Calculated properties

crystal & space group & case & functional & remark & result & observed \\
\hline
tetragonal CaLa2ThN4 & I4/mmm & - & DFT-HSE06 & - & theoretical largest gap near EF 1.128 eV; theoretical energy of the lowest unoccupied state relative to the highest occupied state 1.128 eV & - \\
monoclinic Ba4Sr2O5N & C2 & near configuration & DFT-HSE06 & doubtful: the run may have ended in a false, metastable or unconverged electronic or spin state & theoretical largest gap near EF 0.353 eV; theoretical energy of the lowest unoccupied state relative to the highest occupied state 0.000 eV & - \\
cubic aluminum phosphide & - & vanadium dopant on an Al site, 1 in every 27 substituted & WC & doubtful & theoretical largest gap near EF 0.485 eV & undoped AlP (F-43m): band gap 2.45 eV (300 K) \\
triclinic AuAsS4 & P-1 & - & DD-RSH-CAM & - & theoretical largest gap near EF 2.331 eV; theoretical energy of the lowest unoccupied state relative to the highest occupied state 2.331 eV & - \\
tetragonal Na5LaW4O16 & I41/a & Hg dopant on a Na site (6-fold site), 1 in every 10 substituted & DFT-PBEsol & - & theoretical largest gap near EF 2.288 eV; theoretical energy of the lowest unoccupied state relative to the highest occupied state 0.276 eV & - \\
orthorhombic ScCuSnS3 & Cmc21 & - & DFT-HSE06 & - & theoretical largest gap near EF 1.974 eV; theoretical energy of the lowest unoccupied state relative to the highest occupied state 1.974 eV & - \\
monoclinic ordered In0.75Al0.25Sb & C2 & - & DFT-HSE06 & - & theoretical largest gap near EF 0.719 eV; theoretical energy of the lowest unoccupied state relative to the highest occupied state 0.719 eV & - \\
monoclinic Cd2Zn3S3Se2 & Cm & neutral vacant S site (next to 1 Cd and 3 Zn), 30-site supercell & DFT-r2SCAN & - & theoretical largest gap near EF 1.455 eV; theoretical energy of the lowest unoccupied state relative to the highest occupied state 1.455 eV & - \\
Ga5Al2PAs6 & I-4m2 & Te substituting for As (site 2 of 3), 1 in 12 & DFT (LDA) & - & theoretical largest gap near EF 0.513 eV; theoretical energy of the lowest unoccupied state relative to the highest occupied state 0.000 eV & - \\
rhombohedral Li2TlSbBr6 & R-3 & I dopant on a Br site, 1 in every 18 substituted & DD-PBE0 & - & theoretical largest gap near EF 3.713 eV; theoretical energy of the lowest unoccupied state relative to the highest occupied state 3.713 eV & - \\
triclinic NbGa11Se18 & P1 & - & PBEsol0 & - & theoretical largest gap near EF 2.024 eV; theoretical energy of the lowest unoccupied state relative to the highest occupied state 2.024 eV; largest on-site spin moment 1.270 μ_B & - \\
orthorhombic CsMg2Cd2As3 & Pmmm & Hg dopant on a Cd site, 1 in every 8 substituted & M11 & - & theoretical largest gap near EF 5.283 eV; theoretical energy of the lowest unoccupied state relative to the highest occupied state 5.283 eV & - \\
MgV2O6 & C2/c & Cu substituting for Mg, 1 in 4 & DFT-HSE06 & - & theoretical largest gap near EF 3.691 eV; theoretical energy of the lowest unoccupied state relative to the highest occupied state 3.691 eV; net spin magnetic moment per cell 1 μ_B; largest on-site spin moment 0.787 μ_B & - \\
3R-LaCuO2 & - & - & OFR2 & - & theoretical largest gap near EF 2.485 eV; theoretical energy of the lowest unoccupied state relative to the highest occupied state 2.485 eV & - \\
trigonal KAgRuF6 & P312 & neutral F self-interstitial, 27-site supercell & DFT-HSE06 & doubtful & theoretical largest gap near EF 1.494 eV & - \\
LiNbO3-type magnesium titanate & - & Ta dopant on a Ti site, 1 in every 8 substituted & DFT-PBEsol & - & theoretical largest gap near EF 3.446 eV; theoretical energy of the lowest unoccupied state relative to the highest occupied state 0.000 eV & undoped MgTiO3 (R-3): band gap 3.7 eV (298 K) \\
tetragonal MgBeSi2P4 & I-4 & Pb dopant on a Si site (site 2 of 2), 1 in every 10 substituted & DFT-PBEsol & - & theoretical largest gap near EF 1.111 eV; theoretical energy of the lowest unoccupied state relative to the highest occupied state 1.111 eV & - \\
H2PbAlO2F3 & P-1 & neutral F interstitial, 36-atom cell & DFT-HSE06 & - & theoretical largest gap near EF 4.574 eV; theoretical energy of the lowest unoccupied state relative to the highest occupied state 1.268 eV; net spin magnetic moment per cell 1 μ_B; largest on-site spin moment 0.211 μ_B & - \\
CsLi2Br3 & P-4m2 & Se substituting for Br (4-fold site), 1 in 24 & DFT-PBEsol & - & theoretical largest gap near EF 3.496 eV; theoretical energy of the lowest unoccupied state relative to the highest occupied state 0.382 eV & - \\
Pb5S3SeTe & Imm2 & neutral S vacancy (site 3 of 3), 30-atom cell & DFT-HSE06 & - & theoretical largest gap near EF 0.389 eV; theoretical energy of the lowest unoccupied state relative to the highest occupied state 0.389 eV & - \\
SrO2 & Cmcm & - & DD-r²SCANH & - & theoretical largest gap near EF 6.596 eV; theoretical energy of the lowest unoccupied state relative to the highest occupied state 6.596 eV & - \\
tetragonal Pb7SnS8 & I4/mmm & Ag dopant on a Pb site (site 1 of 2), 1 in every 14 substituted & DFT-HSE06 & - & theoretical largest gap near EF 0.243 eV; theoretical energy of the lowest unoccupied state relative to the highest occupied state 0.000 eV & - \\
aluminum antimonide & - & - & DD-RSH-CAM & - & theoretical largest gap near EF 1.781 eV; theoretical energy of the lowest unoccupied state relative to the highest occupied state 1.781 eV & band gap 1.58 eV (zincblende, 300 K) \\
orthorhombic ZnSiN2 & Pna21 & - & vdW-DF-cx & - & theoretical largest gap near EF 3.568 eV; theoretical energy of the lowest unoccupied state relative to the highest occupied state 3.568 eV & - \\